Calculated properties

Ti$_{5}$Pt$_{5}$Ge$_{3}$Si$_{2}$ (R3m) ((0001) plane strained biaxially by +1.2%) was studied in GGA-PBEsol, where its strain component in the direction normal to (0001) equals -0.900 %.

AlCu (P$\bar{6}$m2) ((0001) plane strained biaxially by +0.8%) was studied in LDA, where its strain component in the direction normal to (0001) equals -0.523 %.